First-principles data

At the HSE06 level, the (10-10) surface of Zr2TiAl3 in P63/mmc (14.0 Å film) (remark: doubtful: it includes the strain energy of another functional's geometry) shows a surface formation energy of 1.76 J/m^2.